First-principles data

1. RuIr3B (space group P3m1): DFT-r2SCAN majority-minus-minority spin polarisation of the current 0.0 %, ħω_p (minimum over directions) 4.55 eV, largest principal plasma frequency 8.12 eV, ρλ product 6.2 10⁻¹⁶ Ω m², product of bulk resistivity and mean free path along the most favourable axis 4.8 10⁻¹⁶ Ω m², resistivity–mean free path product along the least favorable axis 13.8 10⁻¹⁶ Ω m²
2. Ir2Lu2Te (space group R-3m): DFT-r2SCAN majority-minus-minority spin polarisation of the current 0.0 %, ħω_p (minimum over directions) 2.24 eV, largest principal plasma frequency 2.26 eV, ρλ product 42.7 10⁻¹⁶ Ω m², product of bulk resistivity and mean free path along the most favourable axis 35.5 10⁻¹⁶ Ω m², resistivity–mean free path product along the least favorable axis 72.2 10⁻¹⁶ Ω m²
3. Nb2BS (space group P63/mmc): r2SCAN+rVV10 majority-minus-minority spin polarisation of the current 0.0 %, v_F (rms) 6.66 10⁵ m/s, ħω_p (minimum over directions) 4.56 eV, ρλ product 13.1 10⁻¹⁶ Ω m², product of bulk resistivity and mean free path along the most favourable axis 11.7 10⁻¹⁶ Ω m², resistivity–mean free path product along the least favorable axis 16.9 10⁻¹⁶ Ω m²
4. LaPd2P2 (space group I4/mmm): DFT-r2SCAN majority-minus-minority spin polarisation of the current 0.0 %
5. La6Ge2I5Br2 (space group C2/m): r2SCAN+rVV10 majority-minus-minority spin polarisation of the current 0.0 %, v_F (rms) 3.60 10⁵ m/s, ħω_p (minimum over directions) 0.71 eV, ρλ product 59.5 10⁻¹⁶ Ω m², product of bulk resistivity and mean free path along the most favourable axis 24.0 10⁻¹⁶ Ω m², resistivity–mean free path product along the least favorable axis 313.2 10⁻¹⁶ Ω m²
6. Co3Ge2Si (space group P6/mmm): r2SCAN+rVV10 majority-minus-minority spin polarisation of the current 0.0 %, v_F (rms) 6.49 10⁵ m/s, ħω_p (minimum over directions) 2.23 eV, ρλ product 12.1 10⁻¹⁶ Ω m², product of bulk resistivity and mean free path along the most favourable axis 4.8 10⁻¹⁶ Ω m², resistivity–mean free path product along the least favorable axis 50.1 10⁻¹⁶ Ω m²
7. Sc2Y3Ge3 (space group P63/mcm): DFT-r2SCAN majority-minus-minority spin polarisation of the current 62 %, ħω_p (minimum over directions) 1.70 eV, largest principal plasma frequency 1.97 eV, ρλ product 41.4 10⁻¹⁶ Ω m², product of bulk resistivity and mean free path along the most favourable axis 31.8 10⁻¹⁶ Ω m², resistivity–mean free path product along the least favorable axis 48.7 10⁻¹⁶ Ω m²
8. NbTi2Si (space group I-4): DFT-PBEsol majority-minus-minority spin polarisation of the current 0.0 %
9. Zn5Lu3Cs2Ge5 (space group P3m1): DFT-r2SCAN majority-minus-minority spin polarisation of the current 0.0 %, ħω_p (minimum over directions) 1.17 eV, largest principal plasma frequency 3.28 eV, ρλ product 38.0 10⁻¹⁶ Ω m², product of bulk resistivity and mean free path along the most favourable axis 28.8 10⁻¹⁶ Ω m², resistivity–mean free path product along the least favorable axis 103.9 10⁻¹⁶ Ω m²
10. LaPdP (space group P63/mmc): DFT-r2SCAN majority-minus-minority spin polarisation of the current 0.0 %
11. BaPdBi (space group P63/mmc): DFT-r2SCAN majority-minus-minority spin polarisation of the current 0.0 %, ħω_p (minimum over directions) 0.95 eV, largest principal plasma frequency 4.76 eV, ρλ product 19.5 10⁻¹⁶ Ω m², product of bulk resistivity and mean free path along the most favourable axis 13.7 10⁻¹⁶ Ω m², resistivity–mean free path product along the least favorable axis 134.9 10⁻¹⁶ Ω m²
12. CdPtTh (space group P-62m): DFT-r2SCAN majority-minus-minority spin polarisation of the current 0.0 %, ħω_p (minimum over directions) 3.63 eV, largest principal plasma frequency 4.48 eV, ρλ product 15.1 10⁻¹⁶ Ω m², product of bulk resistivity and mean free path along the most favourable axis 11.7 10⁻¹⁶ Ω m², resistivity–mean free path product along the least favorable axis 17.6 10⁻¹⁶ Ω m²
13. PdNiMg2Sb2 (space group R3m): r2SCAN+rVV10 majority-minus-minority spin polarisation of the current 0.0 %
14. Nb4ScC5 (space group I4/m): DFT-r2SCAN majority-minus-minority spin polarisation of the current 0.0 %, ħω_p (minimum over directions) 4.63 eV, largest principal plasma frequency 5.83 eV, mean resistivity scaling figure of merit ρ_0λ 12.6 10⁻¹⁶ Ω m², product of bulk resistivity and mean free path along the most favourable axis 9.9 10⁻¹⁶ Ω m², resistivity–mean free path product along the least favorable axis 14.5 10⁻¹⁶ Ω m²
15. Al3Tc2Th (space group P6/mmm): DFT-PBE majority-minus-minority spin polarisation of the current 0.0 %
16. IrFe (space group Pm-3m): DFT-r2SCAN majority-minus-minority spin polarisation of the current 0.0 %, ħω_p (minimum over directions) 2.11 eV, largest principal plasma frequency 2.11 eV, ρλ product 39.8 10⁻¹⁶ Ω m², product of bulk resistivity and mean free path along the most favourable axis 39.8 10⁻¹⁶ Ω m², resistivity–mean free path product along the least favorable axis 39.8 10⁻¹⁶ Ω m²
17. Cu2Y2I (space group P-6m2): DFT-r2SCAN majority-minus-minority spin polarisation of the current 0.0 %
18. D022 Al3Ta (space group I4/mmm): DFT-r2SCAN majority-minus-minority spin polarisation of the current 0.0 %, ħω_p (minimum over directions) 1.86 eV, largest principal plasma frequency 1.92 eV, ρλ product 58.5 10⁻¹⁶ Ω m², product of bulk resistivity and mean free path along the most favourable axis 50.8 10⁻¹⁶ Ω m², resistivity–mean free path product along the least favorable axis 63.3 10⁻¹⁶ Ω m²
19. CrB-type CaSi: DFT-r2SCAN majority-minus-minority spin polarisation of the current 0.0 %
20. RuVP (space group Pnma): DFT-r2SCAN majority-minus-minority spin polarisation of the current 0.0 %, ħω_p (minimum over directions) 1.21 eV, largest principal plasma frequency 1.37 eV, ρλ product 56.9 10⁻¹⁶ Ω m², product of bulk resistivity and mean free path along the most favourable axis 51.4 10⁻¹⁶ Ω m², resistivity–mean free path product along the least favorable axis 65.7 10⁻¹⁶ Ω m²
21. In3ThY2Lu2 (space group Cmcm): DFT-r2SCAN majority-minus-minority spin polarisation of the current 2 %, ħω_p (minimum over directions) 1.57 eV, largest principal plasma frequency 2.06 eV, ρλ product 34.5 10⁻¹⁶ Ω m², product of bulk resistivity and mean free path along the most favourable axis 27.4 10⁻¹⁶ Ω m², resistivity–mean free path product along the least favorable axis 43.8 10⁻¹⁶ Ω m²
22. ZrP2 (space group Pnma): r2SCAN+rVV10 majority-minus-minority spin polarisation of the current 0.0 %, v_F (rms) 5.29 10⁵ m/s, ħω_p (minimum over directions) 1.62 eV, ρλ product 53.0 10⁻¹⁶ Ω m², product of bulk resistivity and mean free path along the most favourable axis 38.5 10⁻¹⁶ Ω m², resistivity–mean free path product along the least favorable axis 93.7 10⁻¹⁶ Ω m²
23. La2CI (space group P63/mmc): DFT-PBEsol majority-minus-minority spin polarisation of the current 0.0 %, plasma frequency anisotropy ω_p,mid/ω_p,min 5.0
24. Ba4Pd3Si5 (space group R3): DFT-r2SCAN majority-minus-minority spin polarisation of the current 0.0 %, ħω_p (minimum over directions) 1.82 eV, largest principal plasma frequency 1.92 eV, ρλ product 43.8 10⁻¹⁶ Ω m², product of bulk resistivity and mean free path along the most favourable axis 39.9 10⁻¹⁶ Ω m², resistivity–mean free path product along the least favorable axis 46.1 10⁻¹⁶ Ω m²
25. inverse Heusler RhFe2Ge: DFT-PBE majority-minus-minority spin polarisation of the current 90 %, ω_p↑² − ω_p↓² (↑ majority spin, ↓ minority spin) 17.1 eV²
26. La2H2Se (space group P-3m1): DFT-r2SCAN majority-minus-minority spin polarisation of the current 0.0 %, ħω_p (minimum over directions) 2.63 eV, largest principal plasma frequency 2.95 eV, ρλ product 37.0 10⁻¹⁶ Ω m², product of bulk resistivity and mean free path along the most favourable axis 34.5 10⁻¹⁶ Ω m², resistivity–mean free path product along the least favorable axis 38.4 10⁻¹⁶ Ω m²
27. Ba3InN (space group C2/m): DFT-r2SCAN majority-minus-minority spin polarisation of the current 0.0 %, ħω_p (minimum over directions) 0.75 eV, largest principal plasma frequency 2.07 eV, ρλ product 65.6 10⁻¹⁶ Ω m², product of bulk resistivity and mean free path along the most favourable axis 33.3 10⁻¹⁶ Ω m², resistivity–mean free path product along the least favorable axis 219.0 10⁻¹⁶ Ω m²
28. Hf6FeSb2 (space group P-62m): DFT-r2SCAN majority-minus-minority spin polarisation of the current 41 %, ħω_p (minimum over directions) 1.56 eV, largest principal plasma frequency 4.44 eV, ρλ product 20.6 10⁻¹⁶ Ω m², product of bulk resistivity and mean free path along the most favourable axis 9.2 10⁻¹⁶ Ω m², resistivity–mean free path product along the least favorable axis 53.9 10⁻¹⁶ Ω m²
29. Ru2Y2Te (space group R-3m): DFT-r2SCAN majority-minus-minority spin polarisation of the current 0.0 %, ħω_p (minimum over directions) 1.69 eV, largest principal plasma frequency 3.65 eV, ρλ product 19.9 10⁻¹⁶ Ω m², product of bulk resistivity and mean free path along the most favourable axis 14.4 10⁻¹⁶ Ω m², resistivity–mean free path product along the least favorable axis 85.1 10⁻¹⁶ Ω m²
30. TaTe4 (space group P4/mcc): r2SCAN+rVV10 majority-minus-minority spin polarisation of the current 0.0 %, v_F (rms) 4.83 10⁵ m/s, ħω_p (minimum over directions) 2.01 eV, ρλ product 41.7 10⁻¹⁶ Ω m², product of bulk resistivity and mean free path along the most favourable axis 22.9 10⁻¹⁶ Ω m², resistivity–mean free path product along the least favorable axis 70.7 10⁻¹⁶ Ω m²
31. YTe5 (space group P4/nmm): r2SCAN+rVV10 majority-minus-minority spin polarisation of the current 0.0 %, v_F (rms) 12.48 10⁵ m/s, ħω_p (minimum over directions) 0.53 eV, ρλ product 14.5 10⁻¹⁶ Ω m², product of bulk resistivity and mean free path along the most favourable axis 9.7 10⁻¹⁶ Ω m², largest principal plasma frequency 8.54 eV
32. MoScC2 (space group Cmcm): DFT-r2SCAN majority-minus-minority spin polarisation of the current 0.0 %, ħω_p (minimum over directions) 1.89 eV, largest principal plasma frequency 2.57 eV, ρλ product 37.0 10⁻¹⁶ Ω m², product of bulk resistivity and mean free path along the most favourable axis 27.9 10⁻¹⁶ Ω m², resistivity–mean free path product along the least favorable axis 59.8 10⁻¹⁶ Ω m²